Computed values

Crystal	Symmetry	Method	Bandgap difference (lowest direct − fundamental, DD-r2SCANH) [eV]
orthorhombic potassium thioantimonate	-	DD-r2SCANH with spin-orbit coupling	0.00
beta-gallium oxyhydroxide	#31	DD-r2SCANH with spin-orbit coupling	0.00
alpha-TiNBr	Pmmn	DD-r2SCANH with spin-orbit coupling	0.00
NaBBr4	Cmcm	DD-r2SCANH with spin-orbit coupling	0.10
K2CaH4	I4/mmm	DD-r2SCANH	0.07
ZrSn(BO3)2	#148	DD-r2SCANH with spin-orbit coupling	0.04
delafossite copper scandium oxide	#166	DD-r2SCANH with spin-orbit coupling	0.04
La3SbO7	#63	DD-r2SCANH with spin-orbit coupling	0.33
Li8PbO6	R-3	DD-r2SCANH with spin-orbit coupling	0.10
β-platinum(IV) oxide	#58	DD-r2SCANH with spin-orbit coupling	0.22
Pb2OF2	#137	DD-r2SCANH with spin-orbit coupling	0.29
NaTl2GaF6	#225	DD-r2SCANH with spin-orbit coupling	0.00
Na2CdSiO4	#31	DD-r2SCANH with spin-orbit coupling	0.00
KLiMgS2	#119	DD-r2SCANH	0.27
scheelite strontium tungstate	#88	DD-r2SCANH with spin-orbit coupling	0.00
LiAl7Si2N10	#4	DD-r2SCANH	0.04